Simulation summary

## C-on-Ge defect in atomic layer 2 (site 2, next to 2 Ge and 2 Si atoms) of the Si0.5Ge0.5/amorphous Ti0.62(Si,Ge)0.38 junction, sample 1
r2SCAN (VASP, unrelaxed, k points: 2) results
segregation energy relative to the bulk: 0.1 eV
electron Schottky barrier shift Δφ_Bn: -0.01 eV

## substitutional S on Ge site 7 (3 Ti, 2 Ge and 1 Si neighbors) in plane 1 of the amorphous Ti0.50(Si,Ge)0.50/Si0.5Ge0.5 contact (wide sample 3)
r2SCAN (our DFT code, on VASP's structure, k points: 3) results
segregation energy relative to the bulk: -2.36 eV
electron Schottky barrier shift Δφ_Bn: -0.035 eV

## a-Ti0.50Si0.50/Si contact sample #8 with Si-site P in the film (site #2, neighbors 2 × Ti, 4 × Si)
r2SCAN (our DFT code, on VASP's structure, k points: 4) results
segregation energy relative to the bulk: -0.66 eV
electron Schottky barrier shift Δφ_Bn: 0.07 eV

## Sn for Si in plane 3 (site 1, with 4 Si as neighbours) at a contact of amorphous Ti0.50Si0.50 on Si, sample 7
r2SCAN (VASP, unrelaxed, k points: 4, spin orbit: False) results
segregation energy relative to the bulk: 0.14 eV
electron Schottky barrier shift Δφ_Bn: -0.017 eV

## Al for Si in plane 3 (site 3, with 4 Si as neighbours) at a contact of amorphous Ni0.50Si0.50 on Si, sample 4
r2SCAN (VASP, unrelaxed, k points: 4) results
segregation energy relative to the bulk: -0.24 eV
electron Schottky barrier shift Δφ_Bn: 0.288 eV

## substitutional As on Si site 1 of plane 2, with 4 Si nearest neighbors, in sample 4 of an amorphous Pt0.50Si0.50 contact to Si
HSE06 + spin-orbit coupling results
segregation energy relative to the bulk: -1.12 eV
electron Schottky barrier shift Δφ_Bn: -0.430 eV

## substitutional B on Si site 1 of plane 5, with 4 Si nearest neighbors, in sample 5 of an amorphous Ti0.50Si0.50 contact to Si
r2SCAN (VASP, relaxed, k points: 4) results
segregation energy relative to the bulk: -0.61 eV
electron Schottky barrier shift Δφ_Bn: 0.870 eV
volume expansion caused by the dopant: -10.8 Å^3

## carbon replacing silicon at site 3 (surrounded by 2 Ti and 3 Si) in atomic plane 1 of sample 4 of an amorphous Ti0.50Si0.50 contact on silicon
r2SCAN (VASP, relaxed, cutoff ev: 500, datasets: semicore) results
segregation energy relative to the bulk: -0.66 eV
electron Schottky barrier shift Δφ_Bn: -0.028 eV
volume expansion caused by the dopant: -18.7 Å^3

## Sn for Si in plane 3 (site 2, with 1 Ge and 3 Si as neighbours) at a contact of amorphous Ti0.33(Si,Ge)0.67 on Si0.5Ge0.5, sample 4
r2SCAN (VASP, relaxed) results
segregation energy relative to the bulk: -0.13 eV
electron Schottky barrier shift Δφ_Bn: 0.027 eV
volume expansion caused by the dopant: 7.81 Å^3

## sample 6 of the interface between amorphous Ti0.50(Si,Ge)0.50 and the underlying Si0.5Ge0.5 with As-for-Ge substitution in the film (site 6, adjacent to 5 Ti and 2 Si)
HSE06 + spin-orbit coupling results
segregation energy relative to the bulk: -1.18 eV
electron Schottky barrier shift Δφ_Bn: -0.019 eV

## substitutional B on Ge site 3, coordinated by 3 Ti, 1 Ge and 1 Si, in atomic layer 1 of the Si0.5Ge0.5/amorphous Ti0.50(Si,Ge)0.50 interface (sample 13)
HSE06 + spin-orbit coupling results
segregation energy relative to the bulk: 0.53 eV
electron Schottky barrier shift Δφ_Bn: 0.077 eV

## substitutional Sb on Si site 4 of plane 3, with 4 Si nearest neighbors, in sample 14 of an amorphous Ti0.50Si0.50 contact to Si
HSE06 + spin-orbit coupling results
segregation energy relative to the bulk: -0.75 eV
electron Schottky barrier shift Δφ_Bn: -0.114 eV

## P in a void on the film side of the a-Zr0.50Si0.50/Si interface (sample 2, site 2, coordinated by 3 Zr and 3 Si)
r2SCAN (VASP, relaxed, k points: 4) results
segregation energy relative to the bulk: -1.42 eV
electron Schottky barrier shift Δφ_Bn: 0.221 eV
volume expansion caused by the dopant: -3.73 Å^3

## Al for Si in plane 2 (site 2, with 1 Ti, 2 Ge and 2 Si as neighbours) at a contact of amorphous Ti0.50(Si,Ge)0.50 on Si0.5Ge0.5, sample 2
HSE06 + spin-orbit coupling results
segregation energy relative to the bulk: -1.16 eV
electron Schottky barrier shift Δφ_Bn: 0.164 eV

## P for Si in plane 3 (site 1, with 4 Si as neighbours) at a contact of amorphous Ti0.50(Si,Ge)0.50 on Si0.5Ge0.5, sample 23
HSE06 + spin-orbit coupling results
segregation energy relative to the bulk: -0.78 eV
electron Schottky barrier shift Δφ_Bn: -0.719 eV

## substitutional gallium impurity at the a-Ti0.50(Si,Ge)0.50-on-Si0.5Ge0.5 contact (sample 14, atomic plane 4, Si site 1, first shell of 2 Ge and 2 Si)
r2SCAN (VASP, unrelaxed, k points: 4) results
segregation energy relative to the bulk: -0.22 eV
electron Schottky barrier shift Δφ_Bn: 0.634 eV

## substitutional B on Si site 1 of plane 4, with 4 Si nearest neighbors, in sample 4 of an amorphous Ni0.50Si0.50 contact to Si
HSE06 + spin-orbit coupling results
segregation energy relative to the bulk: -0.22 eV
electron Schottky barrier shift Δφ_Bn: 0.634 eV

## substitutional P on Si site 1 of plane 5, with 4 Si nearest neighbors, in sample 2 of an amorphous Hf0.50Si0.50 contact to Si
r2SCAN (VASP, unrelaxed, k points: 2, spin orbit: False) results
segregation energy relative to the bulk: -0.21 eV
electron Schottky barrier shift Δφ_Bn: -0.600 eV

## substitutional Al on Si site 1 of plane 4, with 4 Si nearest neighbors, in sample 14 of an amorphous Ti0.50Si0.50 contact to Si
HSE06 + spin-orbit coupling results
segregation energy relative to the bulk: -0.92 eV
electron Schottky barrier shift Δφ_Bn: 0.618 eV

## substitutional P on Si site 3 of plane 4, with 4 Si nearest neighbors, in sample 2 of an amorphous Co0.50Si0.50 contact to Si
HSE06 (VASP, unrelaxed, k points: 4) results
segregation energy relative to the bulk: -0.73 eV
electron Schottky barrier shift Δφ_Bn: -1.03 eV

## tin replacing silicon at site 1 (surrounded by 1 Mo and 4 Si) in atomic plane 1 of sample 2 of an amorphous Mo0.33Si0.67 contact on silicon
HSE06 + spin-orbit coupling results
segregation energy relative to the bulk: -0.27 eV
electron Schottky barrier shift Δφ_Bn: 0.07 eV

## In for Si in plane 4 (site 1, with 4 Si as neighbours) at a contact of amorphous Ti0.50Si0.50 on Si, sample 11
r2SCAN (VASP, relaxed) results
segregation energy relative to the bulk: -0.77 eV
electron Schottky barrier shift Δφ_Bn: 0.400 eV
volume expansion caused by the dopant: 7.23 Å^3

## substitutional Sn on Ge site 1 of plane 3, with 4 Ge nearest neighbors, in sample 2 of an amorphous Ti0.50Ge0.50 contact to Ge
HSE06 + spin-orbit coupling results
segregation energy relative to the bulk: 0.08 eV
electron Schottky barrier shift Δφ_Bn: -0.018 eV

## Sb in a void on the film side of the a-Zr0.50Si0.50/Si interface (sample 2, site 2, coordinated by 4 Zr and 5 Si)
r2SCAN (VASP, relaxed, force limit: 0.05, spin orbit: False) results
segregation energy relative to the bulk: -1.14 eV
electron Schottky barrier shift Δφ_Bn: -0.003 eV
volume expansion caused by the dopant: 19.5 Å^3